DFT results

With transition-state theory on rev-vdW-DF2//r2SCAN+rVV10, we obtain for dicarbonyl(cyclopentadienyl)cobalt adsorbed on a full inhibitor layer of aniline (bound by aniline → C6H6N* + ½ H2; 1.9 per nm²), less one molecule per cell, on Ru (0001), bare (1.57 nm² cell) (remark: not checked against measurements; with estimated vibrations) an Arrhenius E_a for molecular desorption at 250 °C of 3.44 eV, a log10 of the rate constant for non-dissociative desorption in s⁻¹ at 150 °C of -22.4, a log10 of the rate constant for non-dissociative desorption in s⁻¹ at 250 °C of -14.5 and a log10 of the rate constant for non-dissociative desorption in s⁻¹ at 350 °C of -9.2. With HSE06//r2SCAN+rVV10, we obtain for the reaction O(surface) + F2(g) → 2 F(surface) + 1/2 O2(g) on rearranged form of fluorinated β-Ga2O3(010), with terminal F and bridging F, after replacing 1.5 O per nm² by 2 F each (1.37 nm² cell) (remark: not checked against measurements) an avg. reaction energy, zero to current coverage of -4.01 eV.